DFT results

- Mg4SnSi3N8 (P3m1): DFT (PBE) Voigt–Reuss–Hill shear modulus 71.86 GPa, VRH-averaged elastic modulus E 183.5 GPa, C11 248.8 GPa, C12 99.87 GPa, C13 68.40 GPa, C33 264.3 GPa
- Hf12CoAgBi4 (P-62m): MACE-MPA-0 (machine-learned potential) Voigt–Reuss–Hill shear modulus 46.47 GPa, VRH-averaged elastic modulus E 122.5 GPa, C11 174.6 GPa, C12 96.38 GPa, C13 86.92 GPa, C33 132.0 GPa
- cubic perovskite lead metastannate (Pm-3m): MACE-MPA-0 (machine-learned potential) Voigt–Reuss–Hill shear modulus 76.26 GPa, VRH-averaged elastic modulus E 195.3 GPa, C11 258.1 GPa, C12 93.30 GPa, C44 72.41 GPa
- InAl2P2As (Imm2): DFT (PBEsol) Voigt–Reuss–Hill shear modulus 38.59 GPa, VRH-averaged elastic modulus E 98.96 GPa, νH 0.282, Vickers hardness (empirical model) 5.828 GPa, longitudinal sound velocity vl (polycrystalline) 5.845 km s⁻¹
- MgZnGe2O6 (C2/c): SevenNet-l3i5 (machine-learned potential) Voigt–Reuss–Hill shear modulus 37.97 GPa, VRH-averaged elastic modulus E 93.86 GPa, highest Γ-point phonon frequency of the simulation cell 778.5 cm⁻¹, alloy formation enthalpy from the C2/c parent compounds MgGeO3 and ZnGeO3 -0.276 meV per atom, νH 0.236, longitudinal sound velocity vl (polycrystalline) 4.826 km s⁻¹
- zincblende cadmium(II) selenide: PET-OMAD-S (machine-learned potential) Voigt–Reuss–Hill shear modulus 14.65 GPa, VRH-averaged elastic modulus E 40.12 GPa, C11 62.15 GPa, C12 45.66 GPa, C44 21.52 GPa, νH 0.369 [experimental value: CdSe (F-43m): Young's modulus 53 GPa (film, on GaSb (211)B substrate, nanoindentation); CdSe (P63mc): shear modulus 15 GPa (polycrystal, 298 K), Poisson's ratio 0.37]
- MgHg3Zn4S8 (R3m): PET-OMAD-S (machine-learned potential) Voigt–Reuss–Hill shear modulus 22.91 GPa, VRH-averaged elastic modulus E 61.52 GPa, C11 97.69 GPa, C12 46.20 GPa, C13 45.56 GPa, C33 119.1 GPa
- Al3InP2AsSb (Pmm2): DFT (PBEsol) Voigt–Reuss–Hill shear modulus 35.50 GPa, VRH-averaged elastic modulus E 90.86 GPa, highest Γ-point phonon frequency of the simulation cell 399.5 cm⁻¹, alloy formation enthalpy from the Pmm2 parent compounds In4P2AsSb and Al4P2AsSb 6.233 meV per atom, νH 0.280, Vickers hardness (empirical model) 5.361 GPa
- ScZnInO4 (R3m): SevenNet-0 (machine-learned potential) Voigt–Reuss–Hill shear modulus 48.39 GPa, VRH-averaged elastic modulus E 130.8 GPa, C11 235.5 GPa, C12 148.2 GPa, C13 91.92 GPa, C33 202.3 GPa
- Ti3Co2NiSi2Ge (Pm): SevenNet-0 (machine-learned potential) Voigt–Reuss–Hill shear modulus 55.01 GPa, VRH-averaged elastic modulus E 148.5 GPa, highest Γ-point phonon frequency of the simulation cell 385.4 cm⁻¹, alloy formation enthalpy from the Amm2 parent compounds Ti3Co2NiSi3 and Ti3Co2NiGe3 -5.209 meV per atom
- W5Ge2Si8 (I4mm): PET-MAD-S 1.6 (machine-learned potential) Voigt–Reuss–Hill shear modulus 169.7 GPa, VRH-averaged elastic modulus E 394.5 GPa, C11 363.6 GPa, C12 111.3 GPa, C13 86.64 GPa, C33 463.4 GPa
- Sc2AlN3 (C2/m): PET-OMat-S (machine-learned potential) Voigt–Reuss–Hill shear modulus 142.5 GPa, VRH-averaged elastic modulus E 348.5 GPa, highest Γ-point phonon frequency of the simulation cell 672.0 cm⁻¹
- MgZrNi2In (Cmmm): PET-OMat-S (machine-learned potential) Voigt–Reuss–Hill shear modulus 41.73 GPa, VRH-averaged elastic modulus E 109.7 GPa
- In6SbP3As2 (P3m1): PET-OMAD-S+D3(BJ) (machine-learned potential) Voigt–Reuss–Hill shear modulus 25.39 GPa, VRH-averaged elastic modulus E 66.90 GPa, C11 99.43 GPa, C12 44.34 GPa, C13 37.74 GPa, C33 112.0 GPa
- YLuScAlO6 (R3): MACE-MPA-0 (machine-learned potential) Voigt–Reuss–Hill shear modulus 77.56 GPa, VRH-averaged elastic modulus E 200.5 GPa, C11 300.1 GPa, C12 138.8 GPa, C13 99.40 GPa, C33 209.3 GPa
- Pb2Si4C5Ge (Cm): PET-OMAD-S (machine-learned potential) Voigt–Reuss–Hill shear modulus 29.05 GPa, VRH-averaged elastic modulus E 75.22 GPa, highest Γ-point phonon frequency of the simulation cell 979.5 cm⁻¹, νH 0.295, longitudinal sound velocity vl (polycrystalline) 4.365 km s⁻¹, vt (polycrystal) 2.356 km s⁻¹